cristobalite-like GeSe2 (I-42d), Ni on Ge's site
functional: HSE06
distance from the Ni atom to its nearest neighbour, Se (charge +1): 2.36 Å
displacement of the Ni atom from the lattice site (charge +1): 0.73 Å
distance from the Ni atom to its nearest neighbour, Se (charge 0): 2.28 Å
displacement of the Ni atom from the lattice site (charge 0): 0.04 Å
distance from the Ni atom to its nearest neighbour, Se (charge -1): 2.32 Å
displacement of the Ni atom from the lattice site (charge -1): 0.01 Å